## In4BNP4 in R3m
N12 results
V/N: 20 Å3/atom

## monoclinic O5 V1 W1 in Cm, no. 8
r²SCAN results
formation enthalpy: -2.4 eV atom⁻¹

## tetragonal antimonyl bromide in P4/nmm, no. 129
optB88-vdW results
V/N: 21 Å3/atom

## Pb2CdS2Se in Imm2, +1.5% shear strain between [001] and [100]
GLLB-SC results
me*: 0.20 m₀

## tetragonal Cl5 Mo1 O1 Rb2 in I4mm, no. 107
optB88-vdW results
magnetic moment per atom: 0.1 μB per atom

## orthorhombic C1 Ge1 Si6 in Amm2, no. 38
optB88-vdW results
calculated electronic band gap: 0.0 eV

## LaFe3O4 in Pm-3n
HSE results
formation enthalpy: -1.8 eV atom⁻¹

## monoclinic Ca1 Mg1 O7 V2 in C2, no. 5
HSE results
volumetric mass density: 3.168 g/cc
average distance from each atom to its closest neighbor: 1.777 angstrom
unit-cell parameter a: 7.019 angstrom
b: 8.787 angstrom
c: 4.841 angstrom
conventional unit cell angle β: 102.3 °